Simulation summary

Calculations on the CoSi/O/CoSi stack ((001)-oriented B20 leads, 2.6 O atoms/nm²) (listed from the bottom up, close-packed rows parallel) with PBEsol + Landauer transport (remark: the same calculation in r2SCAN missed its lab check on sharp joins of pure metals; an idealized interface; may not be converged; sensitive to the cell, as the crystal has few channels; its magnetic state is unsure) yield a specific resistance of 19.8 fΩ m², an average probability of electron reflection of 59.8 % and a Landauer conductance divided by cross-sectional area of 0.03012 ×10¹⁵ S/m².
Calculations on a substitutional Ir impurity in cubic diamond (C) with r2SCAN with HSE06 band edges yield a highest stable charge q of 1 e and a lowest value of q among the stable charge states of -1 e.
With RPBE//r2SCAN+rVV10, we obtain for the reaction SiH3CH3(g) → SiH2CH3* + H* (dissociative adsorption) at two bonded surface atoms (bare Ge and bare Ge) on H/Ge(110) surface, H-covered everywhere but the reaction site (1.36 nm² cell) (remark: not checked against measurements) an adsorption energy prior to reaction, negative for binding of 0.18 eV and an energy change on going from the separated reactants to the product of -0.73 eV.
With r2SCAN+rVV10, we obtain for atomic F adsorbed on hydroxylated α-Al2O3(0001), with 15.3 bridging OH per nm² (coverage 0.73 per nm²) (remark: at best metastable, as a reacted form is lower in r2SCAN+rVV10) an adsorption-induced deformation energy of the surface of 0.28 eV, an interaction energy between the deformed adsorbate and the deformed surface of -1.66 eV, an E_ads,nl (nonlocal dispersion part of the adsorption energy) of -0.07 eV, a ΔZPVE upon adsorption of 0.03 eV and a highest harmonic vibrational frequency of the adsorbate of 276 cm-1.
Calculations on Si₂Cl₆ on unpassivated NiSi(010) in Pnma notation (short axis = b) (coverage 0.89 per nm², intact) with r2SCAN+rVV10 (remark: not checked against measurements; the thin slab distorts; the surface is metastable, as it has a lower form; at best metastable, as a reacted form is lower in r2SCAN+rVV10) yield an adsorption energy E_ads (negative = exothermic) of -0.79 eV.
With r2SCAN-D4/SMD//B3LYP-D4, we obtain for the aqueous cleavage of the Si-O bond of Si(CH2Cl)(OH)2-OSiH3 (a cluster model of a low-k film or a silane's monolayer) by OH⁻ (3 further explicit waters, etchant at 1 mol/L, associative path) (remark: this method missed its lab check; the change with temperature is unreliable) a decadic logarithm of the Eyring–Polanyi rate per bond in s⁻¹ at 80 °C with etchant at 1 mol dm⁻³ of 4.6.
With ωB97M-V//ωB97X-D3(BJ), we obtain for the gas-phase dissociation HfCp(NMe2)2⁻ → Hf(NMe2)2 + Cp⁻ (remark: not checked against measurements; more diffuse functions might bind the anion more; the ion is at best metastable) a dissociation energy (T = 0 K) of 2.37 eV.
With PBE0-D3(BJ)//ωB97X-D3(BJ), we obtain for the reaction GeF₂Br(g) + e⁻ → GeF₂(g) + Br⁻(g) (remark: not checked against measurements) a thermochemical threshold at 0 K of -2.04 eV.
Calculations on an Os-for-Si substitution in alpha-quartz SiO₂ (charge +1, spin 1/2, about C2 symmetry, nucleus: O with 2 Si at 1.60 to 1.63 Å, 3.47 Å from the atom with the most spin, mean of 2 alike) with HSE06 yield a ¹⁷O Fermi contact term of -0.72 MHz, a ¹⁷O dipolar hyperfine coupling T (A∥ = a_iso + 2T) of -0.42 MHz, a ¹⁷O CQ of -5.36 MHz, a nuclear quadrupole coupling asymmetry η of 0.29, a Voronoi spin population of the atom of 0.001 electrons and a p contribution to the site's PAW-sphere spin magnetisation of 0.001 electrons.
With r2SCAN, we obtain for t-phase HfO₂ (P42/nmc) with 6.25% Al (cation-site basis) and 1.56% compensating O vacancies (O-site basis) (clamped to the polar phase's (111) plane at -3% biaxial strain, in its own lowest orientation, one quasi-random Hf30Al2O63 cell) (remark: not checked against measurements; the tetragonal cell is distorted, and is tetragonal only on average) a min(apc, bpc, cpc) of 5.057 angstrom, a bpc (apc ≤ bpc ≤ cpc) of 5.098 angstrom and a longest pseudocubic lattice parameter of 5.227 angstrom.
With LAK on r2SCAN geometries, we obtain for Si-doped InGaZnO₄ (R3m, 25% of Zn sites substituted, 3.1×10²¹ cm⁻³) (crystal with Ga and Zn in separate layers, periodic array of neutral dopants, at the undoped r2SCAN lattice, no spin-orbit coupling) (remark: not checked against measurements) a root-mean-square matrix element for electron scattering by dopants, multiplied by the cell volume, at wavevector transfer 1.12 Å⁻¹ and 2.69 eV from the band edge of 16 eV Å³.
Calculations on H transfer from adsorbed CpH to the Si-terminated CoSi₂(111) surface to leave adsorbed Cp with harmonic transition-state theory on RPBE//rev-vdW-DF2 yield a log10 of the reverse rate constant in s⁻¹ at 300 °C, per site at unit coverages of 8.1 and a log10 of the reaction probability per gas-surface collision at 300 °C of -10.6.
Calculations on the step MoCl₄* + Si* → MoCl₃* + SiCl* on Mo(110) with a preadsorbed Si coverage of 10.7 nm⁻² (1.12 nm² cell) with harmonic transition-state theory on optB88-vdW//rev-vdW-DF2 (remark: the same calculation in rev-vdW-DF2 missed its lab check on clean surfaces' barriers; an adsorbed state may be short-lived; the saddle has no imaginary mode on a rigid slab; the surface itself rearranges; a lower minimum lies just before the saddle; may be too fast, as any rise to the separated fragments isn't counted) yield a log₁₀(k1/s⁻¹), forward step, per site with θ = 1 for each adsorbed reactant, T = 200 °C of 9.0, a log₁₀(k1/s⁻¹), forward step, per site with θ = 1 for each adsorbed reactant, T = 300 °C of 9.4 and a log₁₀(k1/s⁻¹), forward step, per site with θ = 1 for each adsorbed reactant, T = 400 °C of 9.6.
With PBEsol, we obtain for Ag_6 on clean TaC(100) (lowest form found, unreacted with the surface) (remark: the same calculation in r2SCAN+rVV10 missed its lab check) an Eb/n relative to isolated adatoms (positive = attractive) of 0.68 eV, an energy to remove one atom from the cluster as an isolated adatom of 0.94 eV, an excess energy per atom relative to the bulk metal of 0.59 eV, a cohesive energy per atom of the adsorbed cluster, including its bonding to the surface, vs. free atoms (positive = bound) of 2.50 eV, a fragmentation energy, N → 4 + 2 atoms, both fragments adsorbed of 1.14 eV and a fragmentation energy, N → 3 + 3 atoms, both fragments adsorbed of 1.39 eV.
Calculations on breakdown of CHCHCH already adsorbed on Al-terminated θ-CuAl₂(001) into co-products C₂H₂* and CH* with rev-vdW-DF2 (remark: a much lower path may exist) yield a breaking C–C bond length in the transition state of 2.13 angstrom, a ν‡ (magnitude of the imaginary frequency, fixed slab) of 336 cm-1, a net adsorbate charge at the transition state from Bader analysis of -3.29 e and a change in forward activation energy on including zero-point energy of -0.10 eV.
Calculations on an O vacancy in amorphous In-Ga-Zn oxide (In:Ga:Zn = 1:1:4) (156-atom sample no. 4) with HSE06 (relaxed in HSE06) (remark: a learned potential made the glass; not checked against measurements; the RPA puts such levels lower in energy; corrected for the glass's own relaxation) yield a trap depth below EC of the (+2/0) level, with the energetically preferred site taken for each charge of -0.02 eV.
Calculations on a Zn atom (bonded to 5 O at 1.96 to 2.45 Å) in a-InZnO (In:Zn = 1:3) (defect-free, quenched sample 2) with r2SCAN (remark: such values missed their lab check; a learned potential made the glass) yield a ⁶⁷Zn quadrupole coupling C_Q (eQV_zz/h) of 17.4 MHz and an asymmetry parameter of the nuclear quadrupole interaction of 0.74.
With binary-encounter-Bethe (BEB) theory on Hartree-Fock orbitals with an ωB97M-V threshold, we obtain for gaseous i-C3F7 (name: heptafluoroisopropyl radical) (remark: not checked against measurements) a total electron ionization cross section at 12 eV of 0.0460 Å², a total electron ionization cross section at 15 eV of 0.160 Å², a total electron ionization cross section at 20 eV of 0.548 Å², a total electron ionization cross section at 30 eV of 3.24 Å², a total electron ionization cross section at 50 eV of 7.09 Å² and a total electron ionization cross section at 70 eV of 8.97 Å².
With one-shot HSE06 on r2SCAN+rVV10 orbitals and geometries, we obtain for a self-supporting (112)-cut sheet of tetragonal anatase (I41/amd) TiO₂ made up of 6 layers of cations (with 1 HCl taken up on each face per 29 Å² cell) (remark: this method missed its lab check; sensitive to the arrangement of H; the k-mesh can miss a band edge) an ionisation potential from the bulk valence band maximum averaged over the two faces of 9.41 eV.
Calculations on ZrCp(NMe2)3 adsorbed on Si(100)-(2×1), with one OH and one H on each dimer, and every OH on the same side of the row (coverage 0.85 per nm², intact) with r2SCAN+rVV10 (remark: not checked against measurements; at best metastable, as a reacted form is lower in r2SCAN+rVV10) yield an adsorption energy E_ads (negative = exothermic) of -1.04 eV.
Calculations on an F atom (bonded to 2 W of the surface) of reacted SF6 (split into FS (on W) and 5 × F (on W)) on bare W(110) slab (coverage 0.88 per nm²) with r2SCAN+rVV10 (remark: other products may be lower) yield an adsorbate–surface F–W bond length of 2.11 angstrom and a vertical position with respect to the top non-H surface atom prior to adsorption of 1.6 angstrom.
Calculations on a C atom (in C5H7O2; bonded to O and 2 C; one of 2 alike) of reacted acetylacetone (enol) (split into C5H7O2 (on Ga) and H (on O)) on bare (010) face of beta-Ga₂O₃ (coverage 0.73 per nm²) with r2SCAN ΔSCF on r2SCAN+rVV10 geometries (remark: not checked against measurements; the surface is metastable, as it has a lower form; other products may be lower; less sure, as electrons probably drifted into a level that the hole pulls down) yield a C 1s core-level shift relative to C bonded to O and 2 C in gas-phase Hacac (heavy-atom neighbors at 1.31, 1.38 and 1.49 Å) of 0.42 eV and a final-state (screening) part of the C 1s shift (relative to C bonded to O and 2 C in gaseous Hacac, 1.31, 1.38 and 1.49 Å from its heavy neighbours) of -1.30 eV.
Calculations on a free-standing (100) film of 6 cation layers cut from polar orthorhombic (Pca21) ZrO2 (polar axis c, with 4 H2O taken up on each face per 26 Å² cell) with r2SCAN on r2SCAN+rVV10 geometries (remark: the same calculation in r2SCAN+rVV10 missed its lab check) yield a surface formation energy (mean of both faces, relative to the crystal and free H2O at 0 K) of -0.95 J m-2 and a total-energy change on adsorption per H₂O added to the pristine slab (negative if stabilizing) of -0.986 eV.
Calculations on Ba-doped Sr₂TiO₄ (Ruddlesden-Popper phase, 1 Sr replaced per 4 formula units) (stress-free, space group P4mm, the ideal Ruddlesden-Popper cell's axes a ≤ b) with LDA (remark: not checked against measurements; includes local shifts around the defects) yield an average polar shift of Ti in the a direction of 0.000 angstrom, an average polar displacement of Ti along b of 0.000 angstrom, an avg. Ti polar shift ∥ c of 0.001 angstrom and an ionic dipole moment per unit volume from formal charges of 1.0 μC/cm².
With r2SCAN+rVV10, we obtain for the reaction SiHCl3(g) → SiHCl2* + Cl* (dissociative adsorption) at the two atoms of one dimer (bare Si and bare Si) on (001)-(2×1) surface of Si₀.₇₅Ge₀.₂₅ strained to silicon (−1.0%), hydrogen-terminated away from the reaction site (2.36 nm² cell) (remark: one random arrangement of the alloy) a ZPE shift of the forward reaction barrier, from the adsorbed state of -0.01 eV, a zero-point energy correction to the transition-state energy relative to the separated reactants of 0.00 eV, a zero-point energy correction to the adsorption energy before reaction of 0.01 eV and a zero-point energy correction to the reaction energy from the separated reactants to the product of 0.02 eV.
With scalar-relativistic LDA, we obtain for a two-atom system of uncharged Pd and Ta in free space (lowest electronic state found, relative to the separate atoms) (remark: not checked against measurements) an interatomic potential at 0.9 Å of 379.6 eV and an interatomic potential at 1 Å of 227.0 eV.
Calculations on chain-C6(ad) → CCCC(ad) + C2(ad) on the Al–Rh termination of RhAl(110) (chain-C6: a chain of bare carbon atoms) with r2SCAN+rVV10//rev-vdW-DF2 (remark: not checked against measurements) yield a reaction energy relative to isolated adsorbed species, without coadsorbate interactions of 0.08 eV.
Calculations on a 5-layer stack of MoS2 in AbA BcB CbC BcB CaC stacking (sites lettered from the bottom, anions in capitals) with rev-vdW-DF2 (remark: not checked against measurements) yield an interlayer spacing between layers 1 and 2 from the bottom (nearest atomic planes) of 3.017 angstrom, an interlayer spacing between layers 2 and 3 from the bottom (nearest atomic planes) of 3.040 angstrom, an interlayer spacing between layers 3 and 4 from the bottom (nearest atomic planes) of 3.041 angstrom and an interlayer spacing between layers 4 and 5 from the bottom (nearest atomic planes) of 3.018 angstrom.
With ωB97X-D3(BJ), we obtain for gaseous AlMe2(Me-amd)⁺ (doublet, cation of: (N,N'-dimethylacetamidinato)dimethylaluminium) a charge on the Al atom from Hirshfeld population analysis (HPA) of 0.56 e, a Hirshfeld group charge of each methyl ligand of -0.14 e, a Hirshfeld charge on the N,N'-dimethylacetamidinato ligand of 0.73 e, a Hirshfeld spin density on Al of 0.02, an unpaired spin population on each methyl ligand from Hirshfeld analysis of 0 and a Hirshfeld spin population on the N,N'-dimethylacetamidinato ligand of 0.97.
Calculations on tetragonal (P42/nmc) ZrO2 with La on 6.25% of the cation sites, Ge on 3.12% of the cation sites and compensating vacancies on 1.56% of the O sites (stress-free, one quasi-random Zr29La2GeO63 cell) with HSE06 (remark: not checked against measurements; the tetragonal cell is distorted, and is tetragonal only on average) yield a calculated electronic band gap (counting any defect levels) of 5.55 eV.
Calculations on the complex formed by an interstitial H atom and the Si vacancy in 4H-SiC (4H polytype, charge -2, spin 1/2, on the quasi-cubic site of Si, about C1 symmetry, nucleus: C with 3 Si at 1.78 to 1.79 Å, 3.39 Å from the atom with the most spin) with DD-PBE0 on HSE06 geometries yield an isotropic ¹³C hyperfine coupling constant of 15.8 MHz, an axial component b of the carbon-13 hyperfine tensor (A∥ = a + 2b) of 6.87 MHz and a Voronoi spin population of the atom of 0.071 electrons.
With r2SCAN+rVV10, we obtain for a free-standing (011) film of 8 cation layers cut from monoclinic (P21/c) HfO2 (with 3 × (O replaced by NH) on each face per 37 Å² cell) (remark: not checked against measurements) a layer-averaged bond length for cation layer 1 (layer 1 outermost, both faces averaged) of 2.090 angstrom, a layer-averaged bond length for cation layer 2 (layer 1 outermost, both faces averaged) of 2.145 angstrom, a layer-averaged bond length for cation layer 3 (layer 1 outermost, both faces averaged) of 2.127 angstrom and a layer-averaged bond length for cation layer 4 (layer 1 outermost, both faces averaged) of 2.123 angstrom.